amorphous SiO2 with 4.1 OH per nm², carrying the product of Ru(chd)(CO)3 → Ru(chd)(CO)2* + CO, reaction Ru(chd)(CO)2* + H2 → Ru(chd)(CO)(H2)* + CO (with the co-reactant's H-H bond parted), 1.45 nm² periodic slab, gas held at 10 Pa by transition-state theory on ωB97M-V//r²SCAN+rVV10 (remark: not checked against measurements; a higher saddle may lie on the way; one patch of a glass that a learned potential made; the precursor's own reaction is doubtful; the slab has a lower form) -> log10 of the rate constant of the reaction from the adsorbed state in s⁻¹ (250 °C) -0.8